Calculated properties

| Compound | Method | Result |
|---|---|---|
| zirconium monosilicide (001) (Cmcm)/titanium monosilicide (110) (Pnma) junction | r2SCAN+rVV10 | work of separation W_sep 2.58 J/m²; shortest distance across the interface 2.40 angstrom; contact potential difference Φ(film) − Φ(substrate) -0.52 eV |
| Ru on AlGaN2(0001) | DFT-r2SCAN | specific interfacial energy 2.51 J/m² |